First-principles data

trigonal CsSnPBr₆ [P312]
functional: HSE06 hybrid DFT
remark: doubtful
hole conductivity effective mass (directional harmonic mean): 5.399 m_0